Simulation summary

Compound & Space group & Functional & Result \\
\hline
Hf2ON2 & P1 & r²SCAN & occupation n_5d per Hf atom 1.9; centre of gravity of the occupied Hf 5d states with respect to the top of the valence band -3.45 eV; occupation n_2p per O atom 5.0; centre of gravity of the occupied O 2p states with respect to the top of the valence band -4.25 eV; occupation n_2p per N atom 4.2; centre of gravity of the occupied N 2p states with respect to the top of the valence band -2.31 eV \\
Pd$_7$AgSb$_2$ & No. 139 & r²SCAN & occupation n_4d per Pd atom 9.4; normalized first moment of the occupied Pd 4d projected density of states about E$_F$ -2.82 eV; occupation n_4d per Ag atom 9.8; normalized first moment of the occupied Ag 4d projected density of states about E$_F$ -4.20 eV; occupation n_5s per Sb atom 1.6; normalized first moment of the occupied Sb 5s projected density of states about E$_F$ -10.25 eV \\
C6H18Cl3InO3S3 & P-1 & r2SCAN+rVV10 & occupation n_3p per Cl atom 5.6; centre of gravity of the occupied Cl 3p states with respect to the top of the valence band -1.15 eV \\
Cu3AuZn2 & C2/c & r²SCAN & occupation n_3d per Cu atom 9.8; normalized first moment of the occupied Cu 3d projected density of states about E$_F$ -3.04 eV; occupation n_5d per Au atom 9.8; normalized first moment of the occupied Au 5d projected density of states about E$_F$ -5.16 eV; occupation n_3d per Zn atom 10; normalized first moment of the occupied Zn 3d projected density of states about E$_F$ -7.71 eV \\
YMg$_5$Pt$_6$ & No. 10 & r²SCAN & occupation n_4d per Y atom 2.4; normalized first moment of the occupied Y 4d projected density of states about E$_F$ -3.44 eV; occupation n_5d per Pt atom 9.3; normalized first moment of the occupied Pt 5d projected density of states about E$_F$ -3.43 eV \\
Ag2TiI6O18 & R-3 & r²SCAN & occupation n_2p per O atom 4.9; centre of gravity of the occupied O 2p states with respect to the top of the valence band -2.79 eV \\
Ce$_2$Fe$_{12}$Co$_5$ & No. 166 & r²SCAN & occupation n_5d per Ce atom 2.8; normalized first moment of the occupied Ce 5d projected density of states about E$_F$ -2.56 eV; occupation n_4f per Ce atom 1.0; normalized first moment of the occupied Ce 4f projected density of states about E$_F$ -0.79 eV; occupation n_3d per Fe atom 6.7; normalized first moment of the occupied Fe 3d projected density of states about E$_F$ -2.77 eV \\
NaLiPaCl6 & P-31c & r2SCAN+rVV10 & occupation n_6d per Pa atom 2.1; occupation n_5f per Pa atom 1.8; centre of gravity of the occupied Pa 5f states with respect to the top of the valence band -1.58 eV; occupation n_3p per Cl atom 5.4; centre of gravity of the occupied Cl 3p states with respect to the top of the valence band -4.10 eV \\
RbLiNpS3 & Cmcm & r2SCAN+rVV10 & occupation n_4p per Rb atom 6.0; centre of gravity of the occupied Rb 4p states with respect to the top of the valence band -10.19 eV; occupation n_6d per Np atom 2.4; occupation n_5f per Np atom 3.9; centre of gravity of the occupied Np 5f states with respect to the top of the valence band -0.69 eV; occupation n_3p per S atom 4.7 \\
C$_{10}$H$_{15}$Cl$_2$N$_3$Zn & No. 2 & r2SCAN+rVV10 & occupation n_2p per N atom 3.5; centre of gravity of the occupied N 2p states with respect to the top of the valence band -4.38 eV; occupation n_1s per H atom 0.7; centre of gravity of the occupied H 1s states with respect to the top of the valence band -5.45 eV; occupation n_3d per Zn atom 10; centre of gravity of the occupied Zn 3d states with respect to the top of the valence band -4.79 eV \\
Ba$_2$Mg$_3$H$_{10}$ & No. 12 & r²SCAN & occupation n_5p per Ba atom 6.0; centre of gravity of the occupied Ba 5p states with respect to the top of the valence band -11.70 eV; occupation n_1s per H atom 1.7; centre of gravity of the occupied H 1s states with respect to the top of the valence band -1.90 eV \\
Gd(NO$_3$)$_3$·6H$_2$O & No. 2 & r2SCAN+rVV10 & occupation n_4f per Gd atom 7.1; centre of gravity of the occupied Gd 4f states with respect to the top of the valence band -2.26 eV; occupation n_2p per O atom 4.7; centre of gravity of the occupied O 2p states with respect to the top of the valence band -3.22 eV \\
Y$_6$C$_2$O$_3$N & No. 12 & r²SCAN & occupation n_2p per N atom 4.2; normalized first moment of the occupied N 2p projected density of states about E$_F$ -3.56 eV \\
Rh$_2$CuZn$_3$ & No. 123 & r²SCAN & occupation n_4d per Rh atom 8.8; normalized first moment of the occupied Rh 4d projected density of states about E$_F$ -2.15 eV; occupation n_3d per Cu atom 9.8; normalized first moment of the occupied Cu 3d projected density of states about E$_F$ -3.37 eV; occupation n_3d per Zn atom 10; normalized first moment of the occupied Zn 3d projected density of states about E$_F$ -7.16 eV \\
CsLuUS$_5$ & No. 63 & r2SCAN+rVV10 & occupation n_5p per Cs atom 6.0; centre of gravity of the occupied Cs 5p states with respect to the top of the valence band -8.66 eV; occupation n_5d per Lu atom 1.9; occupation n_4f per Lu atom 14; centre of gravity of the occupied Lu 4f states with respect to the top of the valence band -4.44 eV; occupation n_6d per U atom 2.4 \\
LiCoPO4 & C2/c & r2SCAN+U & occupation n_3d per Co atom 7.2; centre of gravity of the occupied Co 3d states with respect to the top of the valence band -2.47 eV; occupation n_3p per P atom 1.1; centre of gravity of the occupied P 3p states with respect to the top of the valence band -5.99 eV; occupation n_2p per O atom 5.1; centre of gravity of the occupied O 2p states with respect to the top of the valence band -3.73 eV \\